{"compound": "amorphous gallium zinc oxide with an atomic Ga:Zn ratio of 1:2", "system": "O atom (bonded to 1 Ga and 3 Zn; 3.12 Å from the defect) at an O vacancy with one H 4.0 Å away (charge -1; as H on metal; the missing O was bonded to 1 Ga and 2 Zn; the metals nearest to the vacant site are Zn at 1.4 Å, Zn at 1.7 Å, Ga at 2.1 Å, Ga at 3.1 Å and Zn at 3.2 Å)", "method": "r2SCAN", "remark": "not checked against measurements; a learned potential made the glass; metals trap two of the electrons, and in HSE06 such forms are almost never as stable as charge +1; without the cell's charged background, about 0.2 eV higher per unit of positive charge; with the core hole its sign may differ", "O 1s XPS binding energy shift (initial-state approximation) referenced to the mean of all O sites in the defect-free film [eV]": 0.37, "O 1s binding energy shift without final-state effects, relative to the same atom in the absence of the defect [eV]": -0.02}
{"compound": "the aqueous cleavage of the Ge-Si bond of GeH(OH)2-SiH3 (a cluster model of SiGe) by water (helped by NH3)", "system": "3 further explicit waters, etchant at 1 mol/L, associative path", "method": "ωB97M-V/C-PCM//B3LYP-D4", "remark": "this method missed its lab check; in ωB97M-V/SMD it lies below a neighboring minimum, so is no barrier from that side", "free energy of TS1 (Ge–O formation with H transfer) relative to the isolated reactants at 25 °C [kJ mol⁻¹]": 45.4}
{"compound": "4H-SiC", "system": "Cl-P pair (Cl_C–P_C), 4H polytype, charge -1, spin 1/2, on the hexagonal site of C and the quasi-cubic site of C, about C1 symmetry, nucleus: C with 4 Si at 1.84 to 1.89 Å, 1.84 Å from the atom with the most spin", "method": "r2SCAN on HSE06 geometries", "remark": "probably depends on the cell's size", "spin density integrated over the atom's Voronoi cell [electrons]": 0.027}
{"compound": "Mo2C", "space_group": "Pbcn", "system": "interstitial In", "method": "PBEsol on r2SCAN geometries", "remark": "not checked against measurements", "solution energy of In relative to bulk In [eV]": 7.78}
{"compound": "Pca21-phase ZrO2 doped with 3.12% La and 3.12% Sc (cation-site basis) and containing 1.56% compensating O vacancies (O-site basis)", "system": "stress-free, one quasi-random Zr30LaScO63 cell, uniform polarization reversal through the tetragonal structure", "method": "r2SCAN+rVV10", "remark": "not checked against measurements", "polarisation switching barrier [meV per formula unit]": 36.0, "relative energy of the reversed state (initial state = 0, dopants not redistributed) [meV per formula unit]": 23.2, "P_s = ΔP/2 along the c axis [μC/cm2]": 48.1}
{"compound": "clean Al(111) single-crystal surface", "system": "ordered monolayer of the thiol C6H6S (R-SH → RS* + ½ H2, R = phenyl), 4.84 molecules per nm², 2 per cell", "method": "rev-vdW-DF2", "remark": "this kind of calculation missed its lab check; such tilts were far too large", "tail tilt ⟨θ⟩ from the surface normal [°]": 28.5}
{"compound": "gaseous Ta(SiH3)Cl4", "system": "name: tetrachloro(silyl)tantalum", "method": "binary-encounter-Bethe (BEB) theory on G0W0 levels//ωB97X-D3(BJ)", "remark": "not checked against measurements", "peak electron-impact total ionization cross section (TICS) [Å²]": 22.8, "electron impact energy at maximum σ_ion [eV]": 66}
{"compound": "•N≡Si2Ga dangling bond with an added H, near the interface of Si3N4 on polar-face Al0.25Ga0.75N", "system": "1.4 Å into the amorphous Si3N4 from interface 1, the metal face, (0001), of Al0.25Ga0.75N against Si3N4", "method": "HISS", "remark": "one site in one model; a metastable level in HSE06; a lower structure may be missing; the defect moves or rebonds away from this site; the carrier is trapped on other atoms nearby; the same calculation in HSE06 missed its lab check", "(+1/0) charge transition level above the VBM of Al0.25Ga0.75N [eV]": 1.27}
{"compound": "Si", "space_group": "Fd-3m", "system": "Si_i at the core of the undissociated screw dislocation, Burgers vector 1/2⟨110⟩, line along ⟨110⟩, core structure: glide set, reconstructed with a double period, one defect per 15.4 Å of line", "method": "HSE06 on r2SCAN geometries", "remark": "the same calculation in r2SCAN missed its lab check; may include the metastable core's own relaxation; the clean core has a lower form", "binding energy to the dislocation (positive = attractive) for a mid-gap Fermi level, charge state 0 at the core and +2 in the bulk [eV]": 2.48, "segregation energy to the dislocation for charge state 0, sign chosen so that positive means attraction [eV]": 2.78, "segregation energy to the dislocation for charge state -1, sign chosen so that positive means attraction [eV]": 2.94}
{"compound": "unsupported (010) nanosheet comprising 6 cationic layers of orthorhombic Pca21-ZrO2", "system": "polar axis c, with 4 H2O taken up on each face per 27 Å² cell", "method": "one-shot HSE06 on r2SCAN+rVV10 orbitals and geometries", "remark": "not checked against measurements; some molecules are loosely bound and turn easily; sensitive to the arrangement of H; the k-mesh can miss a band edge", "EA (bulk band edge, mean of both faces) [eV]": 2.96}
{"compound": "amorphous indium gallium oxide with an atomic In:Ga ratio of 1:5", "system": "O atom (bonded to 3 Ga; 2.98 Å from the defect) at an O vacancy holding one H (charge +1; as H on metal; the missing O was bonded to 3 Ga; nearest metals Ga at 2.0 Å, Ga at 2.1 Å, Ga at 2.2 Å, In at 3.5 Å and In at 3.7 Å)", "method": "LAK on r2SCAN geometries", "remark": "such values missed their lab check; a learned potential made the glass", "¹⁷O quadrupolar coupling constant C_Q [MHz]": 6.06}
{"compound": "HfZrO4", "space_group": "Pc", "system": "F on O's site next to La on Hf's site, polar orthorhombic phase, Hf and Zr in alternate (001) planes, charge +1, spin 1/2, on the O site with 1 Hf and 2 Zr at a mean 2.11 Å, about C1 symmetry, nucleus: Zr with 7 O at 2.02 to 2.29 Å, 4.02 Å from the atom with the most spin", "method": "PBEsol on HSE06 geometries", "remark": "a lower, rearranged state exists; the isotropic part lacks core polarization", "axial hyperfine parameter b of ⁹¹Zr (defined by A∥ = a + 2b) [MHz]": -5.79}
{"compound": "elementary step CH3CH2CH* → CH3CH2C* + H* on the Al/Cu-terminated θ-CuAl2(101) surface", "method": "optB88-vdW//rev-vdW-DF2", "remark": "not checked against measurements", "energy change of the surface reaction, each species adsorbed on its own [eV]": 0.41}
{"compound": "subsurface F_i in Ru(10-11)", "system": "1.5 F atoms/nm², most stable site 2.15 to 4.3 Å deep", "method": "rev-vdW-DF2", "remark": "metastable, as a structure with a displaced host atom lies lower", "maximum host-atom displacement [Å]": 0.55, "host deformation energy [eV]": 2.95}
{"compound": "the reaction Si2H6* → 2 SiH3* on Si-terminated NbSi2(10-12) precovered with 5.2 I per nm²", "system": "1.53 nm² cell", "method": "harmonic transition-state theory on optB88-vdW//rev-vdW-DF2", "remark": "the same calculation in rev-vdW-DF2 missed its lab check on clean surfaces' barriers; the surface itself rearranges; an adsorbed state may be short-lived; the layer rearranges into a higher form than its reference, and a lower one may exist; no saddle, and the path may rise further", "log10 k_fwd (s⁻¹) at 200 °C": -7.3, "log10 k_fwd (s⁻¹) at 300 °C": -4.3, "log10 k_fwd (s⁻¹) at 400 °C": -2.1}
{"compound": "monoclinic HfO2(-111) with hydroxyl coverages of 2.3 OH/nm² (terminal) and 2.3 OH/nm² (bridging)", "system": "reaction O-H* + Cu(acac)2 → O-Cu(acac)* + Hacac (first ligand exchange), 1.31 nm² cell", "method": "ωB97M-V//r2SCAN+rVV10", "remark": "r2SCAN+rVV10 missed its lab check on barriers; a higher saddle may lie on the way; a lower path may exist; crowded by its periodic images", "activation energy from the adsorbed state [eV]": 1.23, "E_TS relative to separated reactants [eV]": -1.40, "barrier for the back reaction of the adsorbed products [eV]": 0.10}
{"compound": "β-Si3N4(0001) with 6.0 × 10¹⁴ F/cm² and 6.0 × 10¹⁴ NH/cm²", "system": "etch step (*N)SiF3 + HF(g) → *NH + SiF4(g) (HF breaking the last Si-N back bond; once the site has reacted with 2 HF), 1.50 nm² cell", "method": "r2SCAN+rVV10", "remark": "one edge is a state of the slab's back", "highest occupied level of the slab relative to the vacuum level before reaction [eV]": -6.38, "energy of the lowest unoccupied state of the initial slab, referenced to vacuum [eV]": -1.76, "E_HOMO − E_vac of the slab (after the step, any gaseous product desorbed) [eV]": -6.08, "E_LUMO − E_vac of the slab (after the step, any gaseous product desorbed) [eV]": -1.47}
{"compound": "amorphous indium gallium oxide with an atomic In:Ga ratio of 1:1", "system": "O atom (bonded to 2 In and 1 Ga; to 2 In and 2 Ga without the defect; 2.74 Å from the defect) at an O vacancy (charge +2; the missing O was bonded to 3 In and 1 Ga; nearest metals In at 2.3 Å, Ga at 2.4 Å, In at 2.6 Å, In at 2.8 Å and In at 3.8 Å)", "method": "r2SCAN", "remark": "such values missed their lab check; a learned potential made the glass", "¹⁷O quadrupolar coupling constant C_Q [MHz]": 5.66, "asymmetry parameter of the nuclear quadrupole interaction": 0.72}
{"compound": "amorphous indium gallium oxide with an atomic In:Ga ratio of 1:2", "system": "In atom (bonded to 4 O; to 5 O without the defect; 2.73 Å from the defect) at an O vacancy holding one H (charge +1; as H on metal; the missing O was bonded to 2 In and 1 Ga; nearest metals Ga at 1.9 Å, In at 2.7 Å, Ga at 3.0 Å, Ga at 3.2 Å and In at 3.2 Å)", "method": "r2SCAN", "remark": "not checked against measurements; a learned potential made the glass; without the cell's charged background, about 0.2 eV higher per unit of positive charge; with the core hole its sign may differ", "In 1s XPS binding energy shift (initial-state approximation) referenced to the mean of all In sites in the defect-free film [eV]": 0.26, "In 1s binding energy shift without final-state effects, relative to the same atom in the absence of the defect [eV]": 0.42}
{"compound": "amorphous indium zinc oxide with an atomic In:Zn ratio of 1:1", "system": "O atom (bonded to 4 In; to 3 In without the defect; 3.44 Å from the defect) at interstitial H (charge -1; as a hydroxyl; nearest metals Zn at 2.5 Å, In at 2.6 Å, In at 2.8 Å, Zn at 2.8 Å and In at 3.5 Å)", "method": "r2SCAN", "remark": "such values missed their lab check; a learned potential made the glass; it may ionize in a larger cell; metals trap two of the electrons, and in HSE06 such forms are almost never as stable as charge +1; includes a lasting rearrangement of the glass", "¹⁷O quadrupolar coupling constant C_Q [MHz]": 2.92, "asymmetry parameter of the nuclear quadrupole interaction": 0.49}
{"compound": "InAl3P4", "space_group": "P-43m", "system": "Ca incorporated on the In sublattice (Ca_In), an ordered alloy", "method": "r2SCAN", "Bader charge of the Ca atom in charge state -1 [e]": 1.42}
{"compound": "transition state in the aqueous oxidation of the Ge-Ge bond of GeH3-GeH3 (a cluster model of germanium) by H2O2 with HCl", "system": "3 further explicit waters, etchant at 1 mol/L, its parts already together, one-step oxidation; at this point: 2 Ge-O bonds form, Ge-Ge breaks, O-O breaks and H transfer", "method": "ωB97M-V/SMD//B3LYP-D4", "remark": "probably too high, as this functional overestimates saddles with a long O-O bond", "Ge(central)–Ge(leaving) Wiberg index": 0.73, "intrinsic atomic orbital (IAO) charge on the Ge center [e]": 0.36, "IAO partial charge of the leaving germanium atom [e]": 0.36, "WBI(Ge–O, forming)": 0.21}
{"compound": "rock salt GaN with Be on 25% of the cation sites and Zr on 25% of the cation sites", "system": "stress-free, one quasi-random Ga24Be12Zr12N48 cell", "method": "HSE06 on r2SCAN+rVV10 geometries", "remark": "the same calculation in r2SCAN+rVV10 missed its lab check", "total energy relative to the wurtzite structure [meV per formula unit]": 455.6}
{"compound": "rhodium (100) surface, bare before adsorption, with 13.9 × 10¹⁴ F atoms/cm² adsorbed", "system": "removal of one surface atom as RhF3(g), 1.15 nm² cell", "method": "r2SCAN+rVV10", "remark": "not checked against measurements; an upper bound", "ΔE_removal at the most favorable site found, with any ligands drawn from the surface [eV]": 3.78}